DFT results

α-quartz silica, Li_i–N_O center, -1 charge state, S = 1/2, symmetry close to C1 by r2SCAN on HSE06 geometries (remark: this charge is never the stable one) => N↑ − N↓ summed over all Li atoms 0.01 electrons, N↑ − N↓ summed over all N atoms 0.00 electrons, N↑ − N↓ summed over all O atoms 0.45 electrons, N↑ − N↓ summed over all Si atoms 0.54 electrons